DFT results

At the r2SCAN+rVV10 level, a free-standing (001) film of 3 cation layers cut from monoclinic (P21/c) HfO2 (bare) (remark: not checked against measurements; it may have no barrier to the lower form; only metastable) shows a mean Bader charge of the cations in cation layer 1 from the higher-vacuum-level face of 2.59 e, a mean Bader charge of the cations in cation layer 2 from the higher-vacuum-level face of 2.65 e and a mean Bader charge of the cations in cation layer 3 from the higher-vacuum-level face of 2.57 e.
According to r2SCAN+rVV10, a t-ZrO2 (001) slab in vacuum (P42/nmc, 2 cation layers) (indices based on a 3.6 × 3.6 × 5.2 Å unit cell, F substituted for 2 O per 26 Å² on each face, 2 F per O removed) (remark: not checked against measurements; the film left that phase as it relaxed, and what it became depends on the search) has a ⟨q_Bader⟩ of cations in cation layer 1 (surface layer = 1, average of both faces) of 2.80 e.